Computed values

Crystal  Space group  System  Theory  Remark  Result
bare Cu(111) surface  -  surface Cu atom (bonded to 9 Cu, and to C of the adsorbate; 0.1 Å above the adsorbate-free surface's top heavy atom; one of 3 alike) beside reacted CdMe2 (split into CH3Cd (on Cu) and CH3 (on Cu)), surface concentration Γ = 1.14 nm⁻²  r2SCAN on r2SCAN+rVV10 geometries  other products may be lower  ground-state Bader charge of Cu 0.12 e; Bader charge on core-ionised Cu, counting the hole's positive charge 0.62 e; spread of the Cu 2p3/2 initial-state shifts across like atoms (highest minus lowest) 0.07 eV
monoclinic HfO2  P21/c  Y on Hf's site next to interstitial Cu, charge 0, atom: Cu with 5 O at 1.96 to 2.45 Å and 3 Hf at 2.49 to 2.77 Å, part of the defect  r2SCAN  -  ground-state Bader charge of Cu 0.64 e
IrAl  Pm-3m  Cu diffusion via vacancies, on the Ir sublattice, in a pair with one Ir vacancy  r2SCAN  -  net Bader charge of the Cu atom in the transition state -0.90 e; local magnetic moment on Cu in the transition state 0 μ_B; relaxation volume at the saddle point 0.9 Å3; nearest copper-aluminum distance at the transition state 2.32 Å; nearest copper-iridium distance at the transition state 2.72 Å
α-cristobalite SiO2(101) with 4.9 single silanols per nm²  -  Cu atom (in C5HCuF6O2; bonded to 2 O, and to O of the surface) of the adsorbed product of the step O-H* + Cu(hfac)2 → O-Cu(hfac)* + Hhfac, coverage 0.61 per nm²  r2SCAN on r2SCAN+rVV10 geometries  the product may have lower forms  ground-state Bader charge of Cu 1.18 e; m_spin at the Cu site (ground state) 0.64 μ_B
cuprite Cu2O  -  pair made of Na replacing Cu and Mg replacing Cu (NaCu–MgCu), charge state +1  r2SCAN  -  q_Bader(Cu) for one atom 4.3 Å from the defect center 0.56 e; q_Bader(Cu) for one atom 4.7 Å from the defect center 0.46 e; average Bader charge of 2 Cu atoms 5.3 Å from the defect center 0.56 e; average Bader charge of 2 Cu atoms 5.8 Å from the defect center 0.55 e; q_Bader(Cu) for one atom 6.5 Å from the defect center 0.56 e